DFT results

PBE0-D3(BJ)//ωB97X-D3(BJ) run on gas-phase dissociative electron attachment e⁻ + FeCp(NH2) → Fe(NH2)⁻ + Cp (remark: not checked against measurements) finished: thermochemical threshold energy at 0 K = 2.69 eV
LAK run on LaPd2In (space group P63/mmc), crystal structure from r2SCAN finished: ballistic conductance per area (across the (0001) plane) = 0.370 ×10¹⁵ S/m², ballistic conductance per area (across the (10-10) plane) = 0.609 ×10¹⁵ S/m², ballistic conductance per area (across the (11-20) plane) = 0.598 ×10¹⁵ S/m², ballistic conductance per area (across the (10-11) plane) = 0.584 ×10¹⁵ S/m²